First-principles data

Compound	System	Theory	Remark	Electron work function [eV]
InSb2Se	nanosheet	HSE03	doubtful	5.47
Mn2Ga2Se5	nanosheet, double layer, interlayer rotation 180°, Se over a subsurface Se site	LDA	doubtful	4.37
TaNbCSe2	nanosheet, bilayer, parallel stacking, Se over Nb	LDA	doubtful	5.27
MnSeTe	nanosheet	r2SCAN+rVV10	doubtful	4.78
FeCl2	sheet, two layers, parallel, Cl over a deeper Cl	HSEsol	doubtful: this k-mesh is coarse for a metal	5.54
Mn2SSe2	nanosheet	LDA	-	5.35
InSb2Te4	nanosheet, bilayer, parallel stacking, Te over Sb	r2SCAN+D3(BJ)	-	4.60
HfBiTe	nanosheet, bilayer, parallel stacking, Te over Hf	rev-vdW-DF2	doubtful	4.78
TaSe2	nanosheet, two stacked monolayers, same orientation, selenium above deeper-lying selenium	r2SCAN+rVV10	-	4.81
CoSe	sheet	HSEsol	-	4.64
Co2AsTe2	nanosheet, bilayer, parallel stacking, Te over Co	r2SCAN+D3(BJ)	-	4.73
PbZnSe2	nanosheet, parallel-stacked bilayer with Se in the hollow position	LDA	doubtful	2.91
SnHgSe2	nanosheet, bilayer, parallel stacking, Se over Sn	PBEsol+D3	doubtful	4.35
SnAsSe3	nanosheet, two stacked monolayers, same orientation, selenium above deeper-lying selenium	LDA	-	5.31
ZnSnO3	nanosheet, parallel bilayer, O-on-O stacking	r2SCAN+D3(BJ)	doubtful	5.45
NiTe	nanosheet, double layer, interlayer rotation 180°, Te over a subsurface Te site	HSE06+D3(BJ)	-	4.96
Ni3GaTe2	sheet, two layers, turned 180°, Te over Ga	r2SCAN+D3(BJ)	-	4.38
Ti2PSe2	nanosheet, bilayer, parallel stacking, Se over P	r²SCAN	-	5.44
Ni2SnTe2	nanosheet, double layer, interlayer rotation 180°, Te at the Ni top site	HSE06+D3(BJ)	-	5.17
Ni3GeTe2	nanosheet	HSE06+D3(BJ)	-	4.53
Ge2SeTe	nanosheet, double layer, no relative rotation, selenium above deeper-lying germanium	HSE06	doubtful	3.28
Ni2AsSe2	nanosheet, double layer, interlayer rotation 180°, Se at the As top site	HSE06+D3(BJ)	-	5.49
NpO2F2	nanosheet	LDA+U	doubtful	7.75
PbSnSe2	nanosheet, double layer, 180° relative rotation, Pb over a deeper Se site	r²SCAN	doubtful	5.40